Formula	System	Functional	Remark	Total energy relative to the ferroelectric orthorhombic (Pca2_1) film [meV per formula unit]
Al-doped tetragonal (P42/nmc) HfO2 with Al on 6.25% of cation sites and compensating vacancies on 1.56% of O sites	clamped to the polar phase's (001) plane at -1% biaxial strain, in its own lowest orientation, one quasi-random Hf30Al2O63 cell	r²SCAN+rVV10	this method missed its lab check; the tetragonal cell is distorted, and is tetragonal only on average	26.6
Al-doped tetragonal (P42/nmc) ZrO2 with Al on 6.25% of cation sites and compensating vacancies on 1.56% of O sites	clamped to the polar phase's (001) plane at -1% biaxial strain, in its own lowest orientation, one quasi-random Zr30Al2O63 cell	r²SCAN	the same calculation in r2SCAN+rVV10 missed its lab check	-0.7
Hf0.5Zr0.5O2 in the tetragonal P42/nmc phase with 6.25% cerium substitution on the cation sublattice	clamped to the polar phase's (111) plane at +1% biaxial strain, in its own lowest orientation, one quasi-random Hf15Zr15Ce2O64 cell	HSE06 on r²SCAN+rVV10 geometries	the same calculation in r2SCAN+rVV10 missed its lab check	41.7
Ti-substituted Pca2₁ ZrO2, 6.25% of cation sites	clamped to the polar phase's (111) plane at 0% biaxial strain, in its own lowest orientation, one quasi-random Zr30Ti2O64 cell	LDA	not checked against measurements	0.0